* MnAgPO₅ in P1̄: DFT-PBEsol magnetic moment 0.00 Bohr magnetons per atom
* C14H12CoN2O10 in P-1, at 8 GPa: r2SCAN+rVV10 magnetic moment 0.00 Bohr magnetons per atom